r2SCAN gives Y2IrPt3Si4 (P-4m2) (remark: metallic, and in good metals electrons carry most of the heat) a bulk-to-shear modulus ratio of 2.48, a P-wave velocity V_P of 5.11 km/s, a transverse sound velocity of 2.61 km/s, an average acoustic velocity of 2.93 km/s, a Debye temp. of 340 K and a lower limit of lattice thermal conductivity of 0.87 W/mK.